When Cu2Al3 [P-3m1, trigonal] (+0.8% uniaxial strain along [1-100]) is calculated with MGGAC, the density of states within about 0.2 eV of the Fermi level is 0.207 states/eV per atom.
We ran PBEsol on Ca2Ir4CdSi3 [P-4m2, tetragonal] and found that its density of states within about 0.2 eV of the Fermi level is 0.326 states/eV per atom, its shear modulus (Hill average) is 47.84 GPa, its Young's modulus (Hill average) is 130.2 GPa, its elastic constant C11 is 216.6 GPa, its elastic constant C12 is 116.6 GPa and its elastic constant C13 is 127.7 GPa.
When Ni2AuIn2 [P3m1] (at 8 GPa) is calculated with PBEsol, the density of states within about 0.2 eV of the Fermi level is 0.487 states/eV per atom.
When WHf2Se3Te3 [Cm, monoclinic] (at 4 GPa) is calculated with optB88-vdW, the density of states within about 0.2 eV of the Fermi level is 0.472 states/eV per atom.
We ran optB88-vdW on Hf3C2 [P4/mbm, tetragonal] (on the lattice of Hf3B2) and found that its density of states within about 0.2 eV of the Fermi level is 0.742 states/eV per atom.
We ran LDA+U on GdSc2ZnN [P4/mmm, tetragonal] (at 5 GPa) and found that its density of states within about 0.2 eV of the Fermi level is 0.749 states/eV per atom, its spin polarisation near the Fermi level is -18.59 % and its largest spin moment on one atom is 6.958 μB.
We ran LDA on V3AlN [Cmcm, orthorhombic] (on the lattice of V3GaN) and found that its density of states within about 0.2 eV of the Fermi level is 0.837 states/eV per atom.
We ran AM05 on Ti5Al2C3 [R-3m] (remark: doubtful) and found that its density of states within about 0.2 eV of the Fermi level is 0.315 states/eV per atom.
When FeCo2Ga [P4/mmm, tetragonal] is calculated with PBEsol, the density of states within about 0.2 eV of the Fermi level is 0.455 states/eV per atom, the mean Fermi velocity is 3.691 10⁵ m/s, the spin polarisation near the Fermi level is 13.16 %, the largest spin moment on one atom is 2.713 μB, the orbital moment of the most magnetic element is 0.057 μB and the shear modulus (Hill average) is 86.38 GPa.
We ran LDA on CoPt3GeSi3 [Pm] and found that its density of states within about 0.2 eV of the Fermi level is 0.296 states/eV per atom.
When CuFeBi [P4/nmm, tetragonal] (+1.6% uniaxial strain along [001]) is calculated with LDA, the density of states within about 0.2 eV of the Fermi level is 0.490 states/eV per atom, the spin polarisation near the Fermi level is -13.87 %, the largest spin moment on one atom is 2.335 μB, the orbital moment of the most magnetic element is 0.120 μB, the energy relative to the unstrained cell is 0.938 meV/atom and the uniaxial stress, positive in tension is 1.188 GPa.
When Ag7Ge [Fm-3m] (+1% biaxial strain in the (001) plane) is calculated with PBEsol, the density of states within about 0.2 eV of the Fermi level is 0.277 states/eV per atom, the energy relative to the unstrained cell is 0.613 meV/atom and the mean in-plane stress, positive in tension is 0.738 GPa.
When HfAuF6 [R-3, rhombohedral] is calculated with TASK (remark: doubtful: a missing or small moment may come from starting with too little spin, or none), the density of states within about 0.2 eV of the Fermi level is 1.018 states/eV per atom.
We ran HSE06+D3(BJ) on MgCuO2 [I4mm] (remark: doubtful) and found that its density of states within about 0.2 eV of the Fermi level is 0.133 states/eV per atom.
We ran HSE06 on PbCdSe2 [P4/mmm] and found that its density of states within about 0.2 eV of the Fermi level is 0.290 states/eV per atom.
We ran PBEsol+D3(BJ) on Mg2AgO6Br [R3, rhombohedral] and found that its density of states within about 0.2 eV of the Fermi level is 0.894 states/eV per atom.
When Y2CoPt [P4/mmm, tetragonal] is calculated with rSCAN, the density of states within about 0.2 eV of the Fermi level is 0.430 states/eV per atom, the mean Fermi velocity is 6.218 10⁵ m/s, the spin polarisation near the Fermi level is 32.69 % and the largest spin moment on one atom is 1.498 μB.
When Ni4SnSb [P4mm, tetragonal] (+4.5% shear strain between [001] and [110]) is calculated with HSE06, the density of states within about 0.2 eV of the Fermi level is 0.413 states/eV per atom, the energy relative to the unstrained cell is -4.450 meV/atom and the shear stress is -2.268 GPa.
We ran PBEsol on CoPtNi4 [Pm] and found that its density of states within about 0.2 eV of the Fermi level is 1.322 states/eV per atom, its spin polarisation near the Fermi level is -69.43 % and its largest spin moment on one atom is 1.807 μB.
We ran PBEsol on TaWIr3Co3 [Amm2, orthorhombic] (at 10 GPa) and found that its density of states within about 0.2 eV of the Fermi level is 0.661 states/eV per atom and its largest spin moment on one atom is 0.000 μB.
When Li4MnTe4 [I-42m, tetragonal] is calculated with PBEsol, the density of states within about 0.2 eV of the Fermi level is 0.374 states/eV per atom, the spin polarisation near the Fermi level is 99.99 %, the elastic constant C11 is 25.47 GPa, the elastic constant C12 is 27.34 GPa, the elastic constant C13 is 15.26 GPa and the elastic constant C33 is 16.31 GPa.
When TiIrCoCu [F-43m, cubic] is calculated with PBEsol, the density of states within about 0.2 eV of the Fermi level is 1.181 states/eV per atom, the mean Fermi velocity is 2.089 10⁵ m/s, the spin polarisation near the Fermi level is -37.85 %, the shear modulus (Hill average) is 48.01 GPa, the Young's modulus (Hill average) is 134.4 GPa and the elastic constant C11 is 236.8 GPa.
We ran r2SCAN on La2Ru3CoZn4 [P-4m2, tetragonal] and found that its density of states within about 0.2 eV of the Fermi level is 0.865 states/eV per atom and its largest spin moment on one atom is 1.697 μB.
We ran PBEsol on Hf5C4O [R-3m, rhombohedral] (on the lattice of Ti5C4O) and found that its density of states within about 0.2 eV of the Fermi level is 0.242 states/eV per atom, its shear modulus (Hill average) is 274.5 GPa, its Young's modulus (Hill average) is 700.4 GPa, its elastic constant C11 is 880.6 GPa, its elastic constant C12 is 296.2 GPa and its elastic constant C13 is 394.0 GPa.
We ran LDA on Au2AgCu2In [P-6m2, hexagonal] and found that its density of states within about 0.2 eV of the Fermi level is 0.301 states/eV per atom.
We ran vdW-DF3-opt2 on Zr2Au2C [R-3m, rhombohedral] (on the lattice of Ti2Au2C) and found that its density of states within about 0.2 eV of the Fermi level is 0.355 states/eV per atom.
When NbRu2Ni [P4/mmm] is calculated with SCAN, the density of states within about 0.2 eV of the Fermi level is 0.792 states/eV per atom and the mean Fermi velocity is 4.391 10⁵ m/s.
When Sc3SiS2 [Immm, orthorhombic] (-1% biaxial strain in the (001) plane) is calculated with PBEsol, the density of states within about 0.2 eV of the Fermi level is 0.317 states/eV per atom, the energy relative to the unstrained cell is 2.273 meV/atom and the mean in-plane stress, positive in tension is -2.058 GPa.
We ran mBEEF on YScAu2Si2 [P3m1, trigonal] and found that its density of states within about 0.2 eV of the Fermi level is 0.440 states/eV per atom.
When SrCuO2 [Cmmm, orthorhombic] is calculated with r2SCAN, the density of states within about 0.2 eV of the Fermi level is 0.274 states/eV per atom, the shear modulus (Hill average) is 47.69 GPa, the Young's modulus (Hill average) is 125.7 GPa, the Poisson's ratio (Hill average) is 0.318, the longitudinal speed of sound in a polycrystal is 5.581 km/s and the transverse speed of sound in a polycrystal is 2.885 km/s.
When MoFe2B4 [Immm, orthorhombic] (+2% biaxial strain in the (001) plane, other dimensions held) is calculated with r2SCAN, the density of states within about 0.2 eV of the Fermi level is 0.464 states/eV per atom, the spin polarisation near the Fermi level is -19.14 %, the largest spin moment on one atom is 1.651 μB, the energy relative to the unstrained cell is 12.32 meV/atom and the mean in-plane stress, positive in tension is 11.89 GPa.
When Ta2Nb7 [C2/m] is calculated with r2SCAN+rVV10, the density of states within about 0.2 eV of the Fermi level is 1.369 states/eV per atom.